1. ZrO₂ (polar orthorhombic, Pca2_1) co-doped with Y on 6.25% and Sc on 6.25% of cation sites, with charge-compensating vacancies on 3.12% of the O sublattice, stress-free, one quasi-random Zr28Y2Sc2O62 cell, single domain, axis 1 the long one and 3 along the polarization as counted from fluorite: r2SCAN+rVV10 (remark: not checked against measurements; a more distorted form of the stress-free polar phase is lower) piezoelectric coefficient e33 -1.06 C/m2, piezoelectric coefficient e31 -0.33 C/m2, piezoelectric coefficient e32 -1.62 C/m2, piezoelectric coefficient e15 0.02 C/m2, piezoelectric coefficient e24 0.77 C/m2
2. polar orthorhombic (Pca21) HfO₂ with Dy on 18.8% of the cation sites and compensating vacancies on 4.69% of the O sites, stress-free, one quasi-random Hf26Dy6O61 cell, single domain, axis 1 the long one and 3 along the polarization as counted from fluorite: r2SCAN+rVV10 (remark: not checked against measurements; the polar phase is strongly distorted) piezoelectric coefficient e33 -0.31 C/m2, piezoelectric coefficient e31 0.36 C/m2, piezoelectric coefficient e32 -0.17 C/m2, piezoelectric coefficient e15 0.27 C/m2, piezoelectric coefficient e24 0.62 C/m2
3. ZrO₂ (polar orthorhombic, Pca2_1) co-doped with La on 6.25% and Si on 3.12% of cation sites, with charge-compensating vacancies on 1.56% of the O sublattice, stress-free, one quasi-random Zr29La2SiO63 cell, single domain, axis 1 the long one and 3 along the polarization as counted from fluorite: r2SCAN+rVV10 (remark: not checked against measurements) piezoelectric coefficient e33 -1.49 C/m2, piezoelectric coefficient e31 -1.11 C/m2, piezoelectric coefficient e32 -1.85 C/m2, piezoelectric coefficient e15 0.48 C/m2, piezoelectric coefficient e24 0.84 C/m2
4. wz-AlN with a cation-site La concentration of 25%, stress-free, one quasi-random Al36La12N48 cell, single domain: LDA (remark: not checked against measurements) piezoelectric coefficient e33 1.29 C/m2, piezoelectric coefficient e31 -0.80 C/m2, piezoelectric coefficient e15 -0.68 C/m2, effective thin-film piezoelectric coefficient e31,f -1.30 C/m2
5. B-doped wurtzite AlN with B on 16.7% of cation sites, filling adjacent (0001) planes one after another, stress-free, Al40B8N48 cell, single domain: LDA (remark: not checked against measurements) piezoelectric coefficient e33 1.74 C/m2, piezoelectric coefficient e31 -0.44 C/m2, piezoelectric coefficient e15 -0.38 C/m2, effective thin-film piezoelectric coefficient e31,f -0.96 C/m2
6. wz-AlN with a cation-site Er concentration of 33.3%, stress-free, one quasi-random Al32Er16N48 cell, single domain: r2SCAN (remark: not checked against measurements) piezoelectric coefficient e33 2.02 C/m2, piezoelectric coefficient e31 -0.74 C/m2, piezoelectric coefficient e15 -0.35 C/m2, effective thin-film piezoelectric coefficient e31,f -1.80 C/m2
7. polar orthorhombic (Pca21) ZrO2 with Mg on 3.12% of the cation sites and compensating vacancies on 1.56% of the O sites, (111) film at -2% biaxial strain, one quasi-random Zr31MgO63 cell, single domain, axis 1 the long one and 3 along the polarization as counted from fluorite: LDA (remark: not checked against measurements) piezoelectric coefficient e33 -2.32 C/m2, piezoelectric coefficient e31 -0.79 C/m2, piezoelectric coefficient e32 -1.89 C/m2, piezoelectric coefficient e15 -0.12 C/m2, piezoelectric coefficient e24 0.79 C/m2
8. cerium-doped ZrO₂ in the polar Pca2_1 phase, Ce on 6.25% of cation sites, (111) film at -1% biaxial strain, one quasi-random Zr30Ce2O64 cell, single domain, axis 1 the long one and 3 along the polarization as counted from fluorite: r2SCAN+rVV10 (remark: not checked against measurements) piezoelectric coefficient e33 -1.94 C/m2, piezoelectric coefficient e31 -1.41 C/m2, piezoelectric coefficient e32 -1.93 C/m2, piezoelectric coefficient e15 -0.16 C/m2, piezoelectric coefficient e24 0.75 C/m2
9. wurtzite AlN with Ga on 16.7% of the cation sites and Y on 16.7% of the cation sites, stress-free, one quasi-random Al32Ga8Y8N48 cell, single domain: r2SCAN+rVV10 (remark: not checked against measurements) piezoelectric coefficient e33 1.67 C/m2, piezoelectric coefficient e31 -0.65 C/m2, piezoelectric coefficient e15 -0.39 C/m2, effective thin-film piezoelectric coefficient e31,f -1.30 C/m2
10. boron- and lanthanum-codoped wurtzite AlN, with 8.33% and 8.33% of cation sites occupied, respectively, stress-free, one quasi-random Al40B4La4N48 cell, single domain: r2SCAN (remark: not checked against measurements) piezoelectric coefficient e33 1.65 C/m2, piezoelectric coefficient e31 -0.47 C/m2, piezoelectric coefficient e15 -0.42 C/m2, effective thin-film piezoelectric coefficient e31,f -1.06 C/m2
11. o-HfO₂ (Pca2₁, polar), (011) film at -2% biaxial strain, single domain, axis 1 the long one and 3 along the polarization as counted from fluorite: LDA (remark: not checked against measurements) piezoelectric coefficient e33 -1.59 C/m2, piezoelectric coefficient e31 -0.84 C/m2, piezoelectric coefficient e32 -1.23 C/m2, piezoelectric coefficient e15 0.00 C/m2, piezoelectric coefficient e24 0.86 C/m2
12. titanium-doped Hf₀.₅Zr₀.₅O₂ in the polar Pca2_1 phase, Ti on 3.12% of cation sites, stress-free, one quasi-random Zr16Hf15TiO64 cell, single domain, axis 1 the long one and 3 along the polarization as counted from fluorite: r2SCAN (remark: not checked against measurements) piezoelectric coefficient e33 -1.60 C/m2, piezoelectric coefficient e31 -2.44 C/m2, piezoelectric coefficient e32 -1.96 C/m2, piezoelectric coefficient e15 -0.43 C/m2, piezoelectric coefficient e24 0.65 C/m2
13. calcium- and hafnium-codoped wurtzite AlN, with 8.33% and 8.33% of cation sites occupied, respectively, (0001) film at -3% biaxial strain, one quasi-random Al40Ca4Hf4N48 cell, single domain: r2SCAN+rVV10 (remark: not checked against measurements) piezoelectric coefficient e33 1.06 C/m2, piezoelectric coefficient e31 -0.75 C/m2, piezoelectric coefficient e15 -0.59 C/m2, effective thin-film piezoelectric coefficient e31,f -1.11 C/m2
14. polar orthorhombic (Pca21) ZrO₂ with Sc on 6.25% of the cation sites and Nb on 6.25% of the cation sites, stress-free, one quasi-random Zr28Sc2Nb2O64 cell, single domain, axis 1 the long one and 3 along the polarization as counted from fluorite: r2SCAN+rVV10 (remark: not checked against measurements) piezoelectric coefficient e33 -1.66 C/m2, piezoelectric coefficient e31 -1.92 C/m2, piezoelectric coefficient e32 -1.97 C/m2, piezoelectric coefficient e15 -0.30 C/m2, piezoelectric coefficient e24 0.76 C/m2
15. beryllium- and titanium-codoped wurtzite AlN, with 16.7% and 16.7% of cation sites occupied, respectively, stress-free, one quasi-random Al32Be8Ti8N48 cell, single domain: r2SCAN+rVV10 (remark: not checked against measurements) piezoelectric coefficient e33 2.31 C/m2, piezoelectric coefficient e31 -0.47 C/m2, piezoelectric coefficient e15 -0.10 C/m2, effective thin-film piezoelectric coefficient e31,f -1.55 C/m2
16. polar orthorhombic (Pca21) ZrO₂ with Gd on 6.25% of the cation sites and compensating vacancies on 1.56% of the O sites, stress-free, one quasi-random Zr30Gd2O63 cell, single domain, axis 1 the long one and 3 along the polarization as counted from fluorite: r2SCAN+rVV10 (remark: not checked against measurements) piezoelectric coefficient e33 -1.22 C/m2, piezoelectric coefficient e31 -0.73 C/m2, piezoelectric coefficient e32 -1.68 C/m2, piezoelectric coefficient e15 -0.03 C/m2, piezoelectric coefficient e24 0.84 C/m2
17. wz-GaN with a cation-site Sc concentration of 16.7%, (0001) film at -1% biaxial strain, one quasi-random Ga40Sc8N48 cell, single domain: r2SCAN (remark: not checked against measurements) piezoelectric coefficient e33 0.92 C/m2, piezoelectric coefficient e31 -0.53 C/m2, piezoelectric coefficient e15 -0.33 C/m2, effective thin-film piezoelectric coefficient e31,f -0.85 C/m2
18. wurtzite ZnO with Mg on 66.7% of the cation sites, (0001) film at 0% biaxial strain, one quasi-random Mg32Zn16O48 cell, single domain: LDA (remark: not checked against measurements) piezoelectric coefficient e33 1.70 C/m2, piezoelectric coefficient e31 -0.70 C/m2, piezoelectric coefficient e15 -0.46 C/m2, effective thin-film piezoelectric coefficient e31,f -1.81 C/m2
19. cation-deficient wurtzite Zn₀.₆₇Mg₀.₃₃O with 4.17% of cation sites vacant to compensate Sn on 4.17% of cation sites, stress-free, one quasi-random Zn28Mg16Sn2O48 cell, single domain: PBEsol (remark: not checked against measurements; functionals disagree widely) piezoelectric coefficient e33 2.35 C/m2
20. polar orthorhombic (Pca21) HfO₂ with Sc on 6.25% of the cation sites and compensating vacancies on 1.56% of the O sites, (001) film at -3% biaxial strain, one quasi-random Hf30Sc2O63 cell, single domain, axis 1 the long one and 3 along the polarization as counted from fluorite: LDA (remark: not checked against measurements) piezoelectric coefficient e33 -0.50 C/m2, piezoelectric coefficient e31 -0.36 C/m2, piezoelectric coefficient e32 -1.50 C/m2, piezoelectric coefficient e15 0.11 C/m2, piezoelectric coefficient e24 0.91 C/m2
21. magnesium- and germanium-codoped wurtzite GaN, with 8.33% and 8.33% of cation sites occupied, respectively, stress-free, one quasi-random Ga40Mg4Ge4N48 cell, single domain: HSE06 (remark: not checked against measurements) piezoelectric coefficient e33 0.79 C/m2, piezoelectric coefficient e31 -0.42 C/m2, piezoelectric coefficient e15 -0.30 C/m2, effective thin-film piezoelectric coefficient e31,f -0.62 C/m2
22. wurtzite Al0.67Sc0.33N with Si on 12.5% of the cation sites and compensating vacancies on 4.17% of the cation sites, stress-free, one quasi-random Al24Sc16Si6N48 cell, single domain: r2SCAN+rVV10 (remark: not checked against measurements) piezoelectric coefficient e33 2.16 C/m2, piezoelectric coefficient e31 -0.51 C/m2, piezoelectric coefficient e15 -0.27 C/m2, effective thin-film piezoelectric coefficient e31,f -1.64 C/m2
23. wz-AlN with a cation-site Sc concentration of 16.7%, (0001) film at -3% biaxial strain, one quasi-random Al40Sc8N48 cell, single domain: LDA (remark: not checked against measurements) piezoelectric coefficient e33 1.33 C/m2, piezoelectric coefficient e31 -0.82 C/m2, piezoelectric coefficient e15 -0.55 C/m2, effective thin-film piezoelectric coefficient e31,f -1.34 C/m2
24. polar orthorhombic (Pca21) ZrO2 with Sm on 18.8% of the cation sites and compensating vacancies on 4.69% of the O sites, stress-free, one quasi-random Zr26Sm6O61 cell, single domain, axis 1 the long one and 3 along the polarization as counted from fluorite: r2SCAN (remark: not checked against measurements; the polar phase is strongly distorted) piezoelectric coefficient e33 -0.05 C/m2, piezoelectric coefficient e31 -0.50 C/m2, piezoelectric coefficient e32 -0.68 C/m2, piezoelectric coefficient e15 0.14 C/m2, piezoelectric coefficient e24 0.62 C/m2
25. polar orthorhombic (Pca21) HfO2 with N on 3.12% of the anion sites and compensating vacancies on 1.56% of the O sites, stress-free, Hf32O61N2 cell, single domain, axis 1 the long one and 3 along the polarization as counted from fluorite: LDA (remark: not checked against measurements) piezoelectric coefficient e33 -1.17 C/m2, piezoelectric coefficient e31 -1.07 C/m2, piezoelectric coefficient e32 -1.21 C/m2, piezoelectric coefficient e15 -0.11 C/m2, piezoelectric coefficient e24 0.69 C/m2
26. wz-GaN with a cation-site Er concentration of 33.3%, stress-free, one quasi-random Ga32Er16N48 cell, single domain: HSE06 (remark: not checked against measurements) piezoelectric coefficient e33 1.74 C/m2, piezoelectric coefficient e31 -0.60 C/m2, piezoelectric coefficient e15 -0.30 C/m2, effective thin-film piezoelectric coefficient e31,f -1.52 C/m2
27. wurtzite GaN with Lu on 16.7% of the cation sites, (0001) film at +2% biaxial strain, one quasi-random Ga40Lu8N48 cell, single domain: LDA (remark: not checked against measurements) piezoelectric coefficient e33 1.77 C/m2, piezoelectric coefficient e31 -0.43 C/m2, piezoelectric coefficient e15 -0.20 C/m2, effective thin-film piezoelectric coefficient e31,f -1.17 C/m2
28. polar orthorhombic (Pca21) ZrO₂ with Zn on 9.38% of the cation sites and compensating vacancies on 4.69% of the O sites, stress-free, one quasi-random Zr29Zn3O61 cell, single domain, axis 1 the long one and 3 along the polarization as counted from fluorite: r2SCAN+rVV10 (remark: not checked against measurements) piezoelectric coefficient e33 -0.97 C/m2, piezoelectric coefficient e31 -0.82 C/m2, piezoelectric coefficient e32 -1.36 C/m2, piezoelectric coefficient e15 -0.12 C/m2, piezoelectric coefficient e24 0.61 C/m2
29. cation-deficient wurtzite AlN with 2.08% of cation sites vacant to compensate Hf on 6.25% of cation sites, (0001) film at -2% biaxial strain, one quasi-random Al44Hf3N48 cell, single domain: PBEsol (remark: not checked against measurements) piezoelectric coefficient e33 1.35 C/m2, piezoelectric coefficient e31 -0.70 C/m2, piezoelectric coefficient e15 -0.50 C/m2, effective thin-film piezoelectric coefficient e31,f -1.12 C/m2
30. Hf₀.₅Zr₀.₅O₂ (polar orthorhombic, Pca2_1) co-doped with La on 3.12% and Sc on 3.12% of cation sites, with charge-compensating vacancies on 1.56% of the O sublattice, stress-free, one quasi-random Hf15Zr15LaScO63 cell, single domain, axis 1 the long one and 3 along the polarization as counted from fluorite: HSE06 (remark: not checked against measurements) piezoelectric coefficient e33 -1.32 C/m2, piezoelectric coefficient e31 -1.76 C/m2, piezoelectric coefficient e32 -1.66 C/m2, piezoelectric coefficient e15 -0.31 C/m2, piezoelectric coefficient e24 0.51 C/m2
31. magnesium- and vanadium-codoped wurtzite AlN, with 16.7% and 8.33% of cation sites occupied, respectively, stress-free, one quasi-random Al36Mg8V4N48 cell, single domain: r2SCAN (remark: not checked against measurements) piezoelectric coefficient e33 1.56 C/m2, piezoelectric coefficient e31 -0.52 C/m2, piezoelectric coefficient e15 -0.23 C/m2, effective thin-film piezoelectric coefficient e31,f -1.08 C/m2
32. calcium- and hafnium-codoped wurtzite GaN, with 16.7% and 16.7% of cation sites occupied, respectively, (0001) film at -2% biaxial strain, one quasi-random Ga32Ca8Hf8N48 cell, single domain: PBEsol (remark: not checked against measurements) piezoelectric coefficient e33 0.84 C/m2, piezoelectric coefficient e31 -0.67 C/m2, piezoelectric coefficient e15 -0.44 C/m2, effective thin-film piezoelectric coefficient e31,f -1.05 C/m2